Simulation summary

restructured form of amorphous Al2O3 with OH, subsequently with OH swapped for Cl at 5.4/nm², recoil ejection of AlCl2 from the surface, kick along the outward normal to the group AlCl2 as a whole, which has 2 Al-O bonds to the surface and whose Al lies 1.77 Å below the highest atom, 1.11 nm² cell at 0 K, one trajectory after a recoil of 23.68 eV by r²SCAN molecular dynamics (remark: a learned potential made the glass) → peak restoring force on the AlCl<sub>2</sub> group 4.35 eV/Å, vertical displacement of AlCl<sub>2</sub> at maximum force 0.880 Å, angle between the AlCl<sub>2</sub> velocity and the surface normal at the moment of escape 13 deg, lateral KE of the ejected AlCl<sub>2</sub> as it comes clear 0.50 eV, KE_rot + KE_vib of AlCl<sub>2</sub> as it clears the surface 1.45 eV, E<sub>kin</sub> of the slab at the instant the ejected AlCl<sub>2</sub> clears the surface 1.67 eV